First-principles data

one H2 molecule on free-standing monolayer h-BN with a divacancy, dissociated and chemisorbed; r2SCAN+rVV10 (remark: bonds of the sheet break open; one such state, which may not be the lowest); maximum atomic displacement in the sheet 0.38 Å; M_tot (spin) 0.00 μB